First-principles data

| Crystal | Symmetry | System | Theory | Volume [Å³ per atom] |
|---|---|---|---|---|
| trigonal Ag<sub>6</sub>TeSe<sub>5</sub> | P3m1 | uniaxial [0001] strain of -1.5% | PET-OMat-S (machine-learned potential) | 26.6 |